Computed values

molybdenum indium gallium oxide (Mo₂InGaO₆) (space group Pm, monoclinic) by r2SCAN (remark: doubtful) => electron spin polarization in an energy window around E_F 98.17 %
Co-Cu-Au compound CoCuAu₈ (space group Cmmm, orthorhombic) by HSE06 (remark: not the ground state) => electron spin polarization in an energy window around E_F -10.97 %, maximum atom-resolved spin moment 2.584 μ_B
chromium palladium platinum nitride (Cr₆PdPtN₂) (space group Fm3̄m, cubic), +6.75% shear strain between [001] and [110] by PBEsol (remark: doubtful) => electron spin polarization in an energy window around E_F 5.33 %, shear stress 9.056 GPa
NbMoSeTe3 (space group P3m1) by rVV10 => electron spin polarization in an energy window around E_F -14.30 %, polycrystalline shear modulus in the Voigt-Reuss-Hill approximation 21.59 GPa, VRH Young's modulus 54.64 GPa, elastic tensor component C11 108.6 GPa, elastic tensor component C12 30.08 GPa, elastic tensor component C13 15.29 GPa
scandium iron selenide (Sc₅FeSe₆) (space group P3̄1m, trigonal), on the lattice of Sc5FeTe6 by r2SCAN => electron spin polarization in an energy window around E_F -20.68 %, maximum atom-resolved spin moment 3.143 μ_B
lanthanum nickel oxide (La₄Ni₃O₈) (space group I4/mmm, tetragonal) by PBEsol (remark: doubtful: two programs disagree under PBEsol) => electron spin polarization in an energy window around E_F -25.91 %
Mn-Co-Sn compound Mn₂CoSn (space group F4̄3m, cubic), +2% biaxial strain in the (111) plane by MS-PBEl (remark: doubtful: the run may have ended in a false, metastable or unconverged electronic or spin state) => electron spin polarization in an energy window around E_F -25.26 %, maximum atom-resolved spin moment 3.754 μ_B
manganese selenide (MnSe₂) (space group P6₃/mmc, hexagonal) by r2SCAN+rVV10 (remark: not the ground state) => electron spin polarization in an energy window around E_F 94.54 %, maximum atom-resolved spin moment 3.546 μ_B [experiment: MnSe2 (cubic, Pa-3): ordered moment = 5 μB (for Mn, 4.2 K)]